6-layer stack of BN in Ab Bc Ca Ab Bc Ab stacking, anion positions in capital letters, lowest atomic plane first
functional: LDA
remark: not checked against measurements; the LDA lacks long-range dispersion
interlayer binding energy per van der Waals gap: 10.27 meV Å⁻²